We ran r2SCAN+rVV10 on the reaction Si-H* + Ta(OEt)5 → Si-Ta(OEt)4* + EtOH (ligand exchange on a hydrogen-ended surface) on Si(100)-(2×1), with one H on each dimer atom (1.18 nm² cell) and found that its post-step minus pre-step surface dipole moment per cell (outward positive, any released gas excluded) is 0.38 e Å.

We ran r2SCAN+rVV10 on the etch step (*O)SiF3 + HF(g) + H2O(g) → *OH + H2O(g) + SiF4(g) (HF breaking the last Si-O back bond, with H2O as the proton's relay; once the site has reacted with 1 HF) on a-SiO2 with 4.1 F atoms/nm² (Si center with bond distances of 1.56, 1.57 and 1.57 Å to F and 1.61 Å to O before reaction, 1.61 Å bond cleaved, 1.45 nm² simulation cell) (remark: one patch of a glass that a learned potential made; one site of one small amorphous model; the surface is metastable, as it has a lower form) and found that its post-reaction outward dipole of the simulation cell minus that of the pre-reaction surface (any gas-phase product excluded) is 0.44 e Å.

We ran r2SCAN+rVV10 on the etch step (*Ge)2(*GeBr)GeBr + F2(g) → (*Ge)2GeBrF + *GeBrF (F2 breaking the Ge-Ge dimer bond) on dimerized Ge(100)-(2×1) with one terminal Ge-Br bond per dimer atom (1.28 nm² surface cell) and found that its post-reaction outward dipole of the simulation cell minus that of the pre-reaction surface (any gas-phase product excluded) is -0.04 e Å.

We ran r2SCAN+rVV10 on the reaction PH2C(CH3)3(g) → PHC(CH3)3* + H* (dissociative adsorption; PHC(CH3)3 goes to the Ga atom and H to the P atom) at two bonded surface atoms (bare Ga and bare P) on clean GaP(110) (1.25 nm² cell) and found that its change in the supercell dipole moment along the outward surface normal from the pre-reaction surface to the TS is 0.41 e Å and its change in the cell's outward dipole with the products adsorbed, from the surface before the step is 0.18 e Å.

We ran r2SCAN+rVV10 on the reaction AsH2* + H* → AsH* + H2(g) (elimination from an adsorbed fragment; the group's H leaves with the other site's H) at two bonded surface atoms (Ge-AsH2 and Ge-H) on otherwise H-covered Si(110) (1.25 nm² cell) (remark: the path's product lies well above the lowest) and found that its post-step minus pre-step surface dipole moment per cell (outward positive, any released gas excluded) is -0.06 e Å.